Simulation summary

Within r2SCAN+rVV10, Br6 Ce1 K1 Li1 [P-31c] is found to have an electron occupation of the 3p subshell per potassium atom of 6.0, a DOS-weighted average of E − E<sub>VBM</sub> over occupied K 3p states of -11.50 eV, an electron occupation of the 5d subshell per cerium atom of 2.0, an electron occupation of the 4f subshell per cerium atom of 1.0, a DOS-weighted average of E − E<sub>VBM</sub> over occupied Ce 4f states of -0.52 eV and an electron occupation of the 4p subshell per bromine atom of 5.4.
Within r2SCAN meta-GGA, Cr1 V1 W2 [P4/mmm] is found to have an electron occupation of the 3d subshell per vanadium atom of 3.9, a centre of gravity of the occupied V 3d states with respect to the Fermi energy of -1.87 eV, an electron occupation of the 5d subshell per tungsten atom of 4.9, a centre of gravity of the occupied W 5d states with respect to the Fermi energy of -2.64 eV, an electron occupation of the 3d subshell per chromium atom of 5.2 and a centre of gravity of the occupied Cr 3d states with respect to the Fermi energy of -2.11 eV.
Ge1 Mg2 Pt3 [R-3m] was studied in r2SCAN meta-GGA, where its electron occupation of the 5d subshell per platinum atom equals 9.2, its centre of gravity of the occupied Pt 5d states with respect to the Fermi energy equals -3.84 eV, its electron occupation of the 4s subshell per germanium atom equals 1.5, its centre of gravity of the occupied Ge 4s states with respect to the Fermi energy equals -10.02 eV, its electron occupation of the 4p subshell per germanium atom equals 3.1 and its centre of gravity of the occupied Ge 4p states with respect to the Fermi energy equals -4.93 eV.
Within r2SCAN meta-GGA, Yb2RhOsO6 [C2/m] is found to have an electron occupation of the 5d subshell per ytterbium atom of 1.0, a centre of gravity of the occupied Yb 5d states with respect to the Fermi energy of -5.72 eV, an electron occupation of the 4f subshell per ytterbium atom of 13.4, a centre of gravity of the occupied Yb 4f states with respect to the Fermi energy of -1.17 eV, an electron occupation of the 4d subshell per rhodium atom of 7.4 and a centre of gravity of the occupied Rh 4d states with respect to the Fermi energy of -3.28 eV.
Within r2SCAN meta-GGA, Ce1 Co5 P3 [Pnma] is found to have an electron occupation of the 5d subshell per cerium atom of 2.9, a DOS-weighted average of E − E<sub>VBM</sub> over occupied Ce 5d states of -3.75 eV, an electron occupation of the 4f subshell per cerium atom of 1.1, a DOS-weighted average of E − E<sub>VBM</sub> over occupied Ce 4f states of -1.23 eV, an electron occupation of the 3d subshell per cobalt atom of 7.9 and a DOS-weighted average of E − E<sub>VBM</sub> over occupied Co 3d states of -2.35 eV.
GeIrO4 [Cmmm] was studied in r2SCAN meta-GGA, where its electron occupation of the 4s subshell per germanium atom equals 0.6, its centre of gravity of the occupied Ge 4s states with respect to the Fermi energy equals -9.59 eV, its electron occupation of the 4p subshell per germanium atom equals 0.9, its centre of gravity of the occupied Ge 4p states with respect to the Fermi energy equals -6.68 eV, its electron occupation of the 5d subshell per iridium atom equals 6.7 and its centre of gravity of the occupied Ir 5d states with respect to the Fermi energy equals -3.43 eV.
Cu9 Mg2 Sm1 [P6<sub>3</sub>/mmc] was studied in r2SCAN meta-GGA, where its electron occupation of the 5d subshell per samarium atom equals 2.6, its centre of gravity of the occupied Sm 5d states with respect to the Fermi energy equals -2.82 eV, its electron occupation of the 3d subshell per copper atom equals 9.8 and its centre of gravity of the occupied Cu 3d states with respect to the Fermi energy equals -3.19 eV.
Within r2SCAN meta-GGA, Zn2 Zr13 [P-1] is found to have an electron occupation of the 4d subshell per zirconium atom of 3.2, a centre of gravity of the occupied Zr 4d states with respect to the Fermi energy of -1.40 eV, an electron occupation of the 3d subshell per zinc atom of 9.9 and a centre of gravity of the occupied Zn 3d states with respect to the Fermi energy of -7.11 eV.
Within r2SCAN meta-GGA, Mn1 Se4 Zn3 [I-42m] is found to have an electron occupation of the 3d subshell per zinc atom of 10, a DOS-weighted average of E − E<sub>VBM</sub> over occupied Zn 3d states of -6.55 eV, an electron occupation of the 3d subshell per manganese atom of 5.3, a DOS-weighted average of E − E<sub>VBM</sub> over occupied Mn 3d states of -2.63 eV, an electron occupation of the 4p subshell per selenium atom of 5.2 and a DOS-weighted average of E − E<sub>VBM</sub> over occupied Se 4p states of -2.61 eV.
Within r2SCAN meta-GGA, YbRu2P2 [I4/mmm] is found to have an electron occupation of the 5d subshell per ytterbium atom of 1.9, an electron occupation of the 4f subshell per ytterbium atom of 13.7, a centre of gravity of the occupied Yb 4f states with respect to the Fermi energy of -0.42 eV, an electron occupation of the 4d subshell per ruthenium atom of 7.4, a centre of gravity of the occupied Ru 4d states with respect to the Fermi energy of -3.23 eV and an electron occupation of the 3p subshell per phosphorus atom of 3.3.
Within r2SCAN meta-GGA, Ag1 Al2 Sc4 Zn1 [R-3m] is found to have an electron occupation of the 3d subshell per scandium atom of 1.9, a centre of gravity of the occupied Sc 3d states with respect to the Fermi energy of -1.70 eV, an electron occupation of the 4d subshell per silver atom of 9.7, a centre of gravity of the occupied Ag 4d states with respect to the Fermi energy of -5.32 eV, an electron occupation of the 3d subshell per zinc atom of 9.9 and a centre of gravity of the occupied Zn 3d states with respect to the Fermi energy of -7.36 eV.
half-Heusler TiFeSb was studied in r2SCAN meta-GGA, where its electron occupation of the 3d subshell per titanium atom equals 2.9, its centre of gravity of the occupied Ti 3d states with respect to the Fermi energy equals -1.70 eV, its electron occupation of the 3d subshell per iron atom equals 6.9, its centre of gravity of the occupied Fe 3d states with respect to the Fermi energy equals -2.26 eV, its electron occupation of the 5s subshell per antimony atom equals 1.6 and its centre of gravity of the occupied Sb 5s states with respect to the Fermi energy equals -10.35 eV.
Within r2SCAN meta-GGA, Zr10In3Bi3 [P-62m] is found to have an electron occupation of the 6s subshell per bismuth atom of 1.5, a centre of gravity of the occupied Bi 6s states with respect to the Fermi energy of -11.95 eV, an electron occupation of the 6p subshell per bismuth atom of 3.5 and a centre of gravity of the occupied Bi 6p states with respect to the Fermi energy of -3.65 eV.
Within r2SCAN meta-GGA, La1 Rh1 Sc1 Si2 [I-4m2] is found to have an electron occupation of the 4d subshell per rhodium atom of 8.3, a centre of gravity of the occupied Rh 4d states with respect to the Fermi energy of -2.38 eV, an electron occupation of the 3p subshell per silicon atom of 3.0 and a centre of gravity of the occupied Si 3p states with respect to the Fermi energy of -2.63 eV.
Within r2SCAN meta-GGA, La1 Ni1 P2 [I-4m2] is found to have an electron occupation of the 5d subshell per lanthanum atom of 2.2, an electron occupation of the 4f subshell per lanthanum atom of 0.2, a centre of gravity of the occupied La 4f states with respect to the Fermi energy of -1.86 eV, an electron occupation of the 3d subshell per nickel atom of 8.8, a centre of gravity of the occupied Ni 3d states with respect to the Fermi energy of -1.97 eV and an electron occupation of the 3p subshell per phosphorus atom of 3.6.
Within r2SCAN meta-GGA, Cu1 Pt6 Sn1 [Fm-3m] is found to have an electron occupation of the 5d subshell per platinum atom of 9.0, a centre of gravity of the occupied Pt 5d states with respect to the Fermi energy of -3.31 eV, an electron occupation of the 3d subshell per copper atom of 9.8, a centre of gravity of the occupied Cu 3d states with respect to the Fermi energy of -1.84 eV, an electron occupation of the 5s subshell per tin atom of 1.4 and a centre of gravity of the occupied Sn 5s states with respect to the Fermi energy of -8.03 eV.